Simulation summary

orthorhombic K$_2$OsO$_2$BrCl$_3$ [Fmm2, #42]
functional: HSE
remark: doubtful: the cell and its end members may not have kept one structure
energy of mixing from K2OsO2Cl4 and K2OsO2Br4 in the I4/mmm structure: 2.460 meV/atom